Simulation summary

HSE06 with spin-orbit coupling where it matters, averaged at 300 K, over all directions predicts that rhombohedral ZnInAsTe (R3m, rhombohedral) has an average hole effective mass (HSE06) of 0.48 m_0. r2SCAN gives La2SiN3 (C2/m) a calculated energy gap of 0.7 eV. r2SCAN gives Ti4GaC3 (P63/mmc) a shear modulus G of 148.9 GPa and a Young modulus of 353 GPa. perturbation theory (r2SCAN) gives BaZnS2 (Pnma) a high-frequency dielectric constant ε_∞ used in the AMSET calculation of 5.3. HSE06 predicts that orthorhombic Cd3SeS2 (Imm2, orthorhombic) (temperature: 300, grain: 20) has a κ_L,c (300 K, BTE, HSE06) of 11.21 W m⁻¹ K⁻¹. HSE06 predicts that tetragonal AgZn2InTe4 (I-4, tetragonal) has a calculated smallest valence-to-conduction band separation at the same k-point of 1.29 eV, a D_calc of 5.71 g/cc and a decomposition energy (negative if stable) of 9 meV per atom. r2SCAN gives the (0 1 0) surface plane of orthorhombic Cd4Ge2O7(O3) (Imm2, orthorhombic) a surface energy of 0.7 J/m2. r2SCAN predicts that FeSi-type CoSi has a D_calc of 6.87 g/cc, a decomposition energy (negative if stable) of -104 meV per atom, an atomization energy per atom of 5.16 eV/atom and a total density of states (TDOS) at E_F of 0.14 per eV per atom. When CoSi (P213) is measured, the density is 6.65 g/cm³ (cubic). r2SCAN predicts that cubic VCo (Fd-3m, cubic) has a D_calc of 7.72 g/cc, a decomposition energy (negative if stable) of 179 meV per atom, an atomization energy per atom of 4.68 eV/atom and a total density of states (TDOS) at E_F of 1.03 per eV per atom. r2SCAN+D4 predicts that Ti5Ir (Cmmm) has a total solar absorptance of a smooth, flat surface of 41 %. r2SCAN predicts that tetragonal GdCuAl3 (I4mm, tetragonal) has an E_f of -0.5 eV/atom. r2SCAN gives the trigonal Sc3CuGa2 (01-14) surface (P-3m1, trigonal) a surface energy of 1.4 J/m2. r2SCAN gives orthorhombic ordered Sc0.5Al0.5N (Pna2_1, orthorhombic) a bulk modulus B of 166 GPa. Meep, on r2SCAN+rVV10 gives orthorhombic Nd3AsSe2 (Immm, orthorhombic) an image contrast of the mask's dense lines of 96.5 % and a mask's best-focus shift between two pitches of 5.5 nm. r2SCAN gives orthorhombic Pb2MgO5 (Cmcm, orthorhombic) a V/N of 15 Å³ per atom. HSE06+D3 predicts that tetragonal Al2SiSe (I-42d, tetragonal) has a V/N of 23 Å³ per atom. HSE06 with independent particles, at long wavelengths gives tetragonal Sr3Al2O6 (I4/mmm, tetragonal) a Δn(ω→0) (IPA on HSE06 bands) of 0.019 and a long-wavelength refractive index (HSE06-IPA) of 1.78. Experimentally, Sr3Al2O6 (phase not stated) has a refractive index of 1.728 (at 589 nm). ensemble Monte Carlo (on r2SCAN's valleys corrected by HSE06) gives gamma-InSe a (v_peak − v_d(2E_peak))/v_peak for electrons of 34 %, a maximum of the electron velocity–field curve of 1.37 10⁷ cm/s, a field E at which electron v_d reaches 90% of v_max of 12 kV/cm, a μ_e along the field (Monte Carlo) of 1400 cm² V⁻¹ s⁻¹, a field strength at which the electron drift velocity v_d peaks of 16 kV/cm and an average electron energy at 100 kV/cm of 0.708 eV. HSE06 predicts that LaPdSiH (P-6m2) has a calculated energy gap of 0.0 eV. r2SCAN, with independent particles gives tetragonal V2FeB2 (P4/mbm, tetragonal) a film extinction coefficient at 248 nm of 2.62 and a thin-film refractive index (n) at λ = 248 nm of 2.18. Boltzmann equation in r2SCAN+U predicts that triclinic V4O5(PO4)2 (P1, triclinic) (remark: without scattering by spins) has a κ_lat anisotropy ratio (max/min) at 300 K from BTE calculations using r2SCAN with a Hubbard U correction of 1.43, a minimum over directions of the lattice thermal conductivity κ_l at 300 K from Boltzmann transport using r2SCAN with a Hubbard U correction of 6.05 W m⁻¹ K⁻¹ and a κ_l,avg at T = 300 K from r²SCAN+U of 7.20 W m⁻¹ K⁻¹. r2SCAN+rVV10 gives rhombohedral Bi2Te3 (R-3m) (temperature: 300, grain: 50) a κ_L along c at 300 K (r2SCAN-BTE) of 0.75 W m⁻¹ K⁻¹ and a ratio of polycrystalline to single-crystal lattice thermal conductivity for 50 nm grains at 300 K in r2SCAN of 61.6 %. Experimentally, it has a thermal conductivity of 1.01 W/(m K) (single crystal, along c, lattice part). r2SCAN predicts that Ac6OsO12 (R-3) has an E_f of -3.1 eV/atom. r2SCAN+rVV10 gives rhombohedral AlGeTe3 (R-3, rhombohedral) a lowest Γ-point optical vibrational wavenumber of 67 cm^-1, a highest zone-centre vibrational frequency including the LO shift of 303 cm^-1 and an out-of-plane static dielectric constant of 7.11.